Rh4CuAl5 (P-6m2) | GGA-PBEsol | resistivity ρ at 300 K: 13.0 μΩ cm
orthorhombic SrZnInSi₂ (Imm2) | r²SCAN | resistivity ρ at 300 K: 31.8 μΩ cm
tetragonal Sr₂CaAg (P4mm) | r²SCAN | resistivity ρ at 300 K: 18.5 μΩ cm
orthorhombic Zr₂Al₃ (Fdd2) | GGA-PBEsol | resistivity ρ at 300 K: 38.5 μΩ cm
Sr2CaCu (P4mm) | GGA-PBEsol | resistivity ρ at 300 K: 25.1 μΩ cm
cubic YMgAl₄ (F4̄3m) | r²SCAN (remark: doubtful: two programs disagree under PBEsol) | resistivity ρ at 300 K: 36.3 μΩ cm
hexagonal ZrRu₆P₄ (P6̄m2) | r²SCAN | resistivity ρ at 300 K: 60.3 μΩ cm
orthorhombic TaNb₂Mo₃ (Amm2) | GGA-PBEsol | resistivity ρ at 300 K: 5.9 μΩ cm
ZrTiB4 (P6/mmm), 1 + 1 superlattice | r²SCAN (remark: doubtful: two programs disagree under PBEsol) | resistivity ρ at 300 K: 5.9 μΩ cm
tetragonal BaSr₂Ga (P4mm) | r²SCAN | resistivity ρ at 300 K: 49.5 μΩ cm
hexagonal ScRuGe (P6̄2m) | r²SCAN | resistivity ρ at 300 K: 77.4 μΩ cm
tetragonal Mg₂ScZn (P4mm) | r²SCAN | resistivity ρ at 300 K: 17.3 μΩ cm